DFT results

crystal & symmetry & case & theory & remark & result \\
\hline
YZnGa & P-6m2 & - & BEEF-vdW & - & electronic DOS in a window of about ±0.2 eV centered on the Fermi energy 0.598 states/eV per atom; average v_F 5.184 10⁵ m/s; relative energy vs. the P63/mmc polymorph 11.56 meV atom⁻¹ \\
NpNi2Si2 & I4/mmm & - & HSE12 & not the ground state & electronic DOS in a window of about ±0.2 eV centered on the Fermi energy 0.406 states/eV per atom; spin polarization around the Fermi energy -30.95 %; maximum local spin moment 3.087 Bohr magnetons \\
palladium metaarsenate (PdAs2O6) & P-31m & (10-10)-plane biaxial strain: +1%, cell clamped out of plane & AM05 & - & electronic DOS in a window of about ±0.2 eV centered on the Fermi energy 0.452 states/eV per atom \\
UCuSn & P63/mmc & biaxially strained by +2% in the (0001) plane & PBEsol+SOC & - & electronic DOS in a window of about ±0.2 eV centered on the Fermi energy 1.535 states/eV per atom; maximum local spin moment 2.199 Bohr magnetons; largest orbital moment magnitude on any atom 1.041 Bohr magnetons \\
IrGe & Pnma & - & PBEsol & - & electronic DOS in a window of about ±0.2 eV centered on the Fermi energy 0.565 states/eV per atom \\
ZnGa2HfO6 & P-6m2 & - & r²SCAN+rVV10 & - & electronic DOS in a window of about ±0.2 eV centered on the Fermi energy 0.104 states/eV per atom \\
CrMn3Ni2 & Amm2 & - & r²SCAN+rVV10 & - & electronic DOS in a window of about ±0.2 eV centered on the Fermi energy 1.234 states/eV per atom \\
W2Ru3Ni & Cm & +2.4% biaxial strain in the (100) plane & r²SCAN+SOC & - & electronic DOS in a window of about ±0.2 eV centered on the Fermi energy 1.042 states/eV per atom \\
Cu8Ge & I4/mmm & biaxially strained by +1% in the (001) plane & PBEsol & - & electronic DOS in a window of about ±0.2 eV centered on the Fermi energy 0.306 states/eV per atom; strain energy 1.013 meV atom⁻¹; average in-plane normal stress (+ tensile, − compressive) 1.302 GPa \\
ScAsS2 & C2/c & - & AM05 & - & electronic DOS in a window of about ±0.2 eV centered on the Fermi energy 0.213 states/eV per atom \\
HfV2N & Cmmm & lattice fixed to that of HfTi2N & PBEsol & - & electronic DOS in a window of about ±0.2 eV centered on the Fermi energy 1.094 states/eV per atom; average v_F 2.137 10⁵ m/s; spin polarization around the Fermi energy 8.62 %; maximum local spin moment 0.274 Bohr magnetons \\
Ir4Ni5 & I4/mmm & - & r²SCAN & - & electronic DOS in a window of about ±0.2 eV centered on the Fermi energy 1.250 states/eV per atom; spin polarization around the Fermi energy -28.76 %; maximum local spin moment 0.924 Bohr magnetons \\
FeNi3S4 & P-43m & - & WC & - & electronic DOS in a window of about ±0.2 eV centered on the Fermi energy 0.577 states/eV per atom; spin polarization around the Fermi energy 51.69 %; maximum local spin moment 0.682 Bohr magnetons \\
Sr2RhZn & Amm2 & - & PBEsol & - & electronic DOS in a window of about ±0.2 eV centered on the Fermi energy 0.531 states/eV per atom; average v_F 4.116 10⁵ m/s; relative energy vs. the R3m polymorph 51.69 meV atom⁻¹ \\
CsCl-type IrAl & - & [110] axis strained uniaxially by +2% & MS1 & - & electronic DOS in a window of about ±0.2 eV centered on the Fermi energy 0.339 states/eV per atom; average v_F 3.854 10⁵ m/s; strain energy 5.893 meV atom⁻¹; axial stress under uniaxial loading (tensile positive) 6.833 GPa \\
Pd3Cu3Ga2 & Pmmm & - & PBEsol & - & electronic DOS in a window of about ±0.2 eV centered on the Fermi energy 0.268 states/eV per atom; VRH shear modulus G 62.53 GPa; Young's modulus (Voigt–Reuss–Hill average) 167.5 GPa; isotropic Poisson ratio (VRH) 0.339; longitudinal wave speed c_L in a polycrystal 5.014 km/s; polycrystalline transverse sound velocity 2.475 km/s \\